Calculated properties

HSE06@PBE gives LiGeNbO5 [Pnma] a computed band gap of 5.53 eV. PW91 gives Cs2HfCl3I3 [R3m] (remark: doubtful) a mean electron effective mass of 2.08 m_e. rev-vdW-DF2 predicts that boron monophosphide [P63/mmc] (under uniaxial strain of +1% in the [1-100] direction, other dimensions fixed) has a mean distance to the nearest neighbour of 1.860 Å, a shortest distance from P to its first shell of neighbours of 1.860 Å and a longest distance from P to its first shell of neighbours of 1.867 Å. PBE gives WCrGe2Si2 [Amm2] a computed band gap of 0.00 eV.